DFT results

Compound, Symmetry, Theory, Remark, Mixing energy relative to BaCaAs2 and BaCaP2 in the P-6m2 structure [meV/atom]
ordered Ba0.5Ca0.5As0.5P0.5, No. 156, optB88-vdW, doubtful: it includes the strain energy of another functional's geometry, 8.420